Calculated properties

crystal, space group, case, method, mean density of states in a window of roughly ±0.4 eV centred on EF [states/eV per atom]
Ta3Ir, Pm-3n, "substitutional Hf on the Ta site (HfTa), 1 in 24", LDA, 0.560